First-principles data

crystal  case  method  remark  quadrupole coupling C_Q of ¹⁷O [MHz]  field-gradient asymmetry η
a-InGaZnO4 obtained at a quenching rate of 270 K ps⁻¹  O atom (of a hydroxyl; neighbours In at 2.19 Å (which has 6 O), In at 2.19 Å (6 O), In at 2.42 Å (3 O); H at 0.983 Å; 0.98 Å from the defect) at interstitial H (charge -1; as a hydroxyl; nearest metals In at 2.6 Å, In at 2.7 Å, Ga at 2.8 Å, In at 2.8 Å and In at 3.0 Å)  LAK on r2SCAN geometries  such values missed their lab check; a learned potential made the glass; metals trap two of the electrons, and in HSE06 such forms are almost never as stable as charge +1; includes a lasting rearrangement of the glass  -5.93  0.71